Computed values

a-InGaZnO4 cooled at a rate of 3 × 10¹² K/s, O atom (bonded to 2 In and 2 Zn; 3.80 Å from the defect) at an O vacancy holding two H (charge +2; as one H on metal and a hydroxyl; the missing O was bonded to 2 In, 1 Ga and 1 Zn; nearest metals Ga at 1.9 Å, Zn at 2.1 Å, In at 2.3 Å, In at 2.5 Å and Zn at 3.3 Å); r2SCAN (remark: not checked against measurements; a learned potential made the glass; without the cell's charged background, about 0.2 eV higher per unit of positive charge; with the core hole its sign may differ); initial-state O 1s core-level binding energy shift relative to the O average in the defect-free film -0.37 eV; initial-state chemical shift of the O 1s XPS binding energy from the same atom's defect-free value 0.22 eV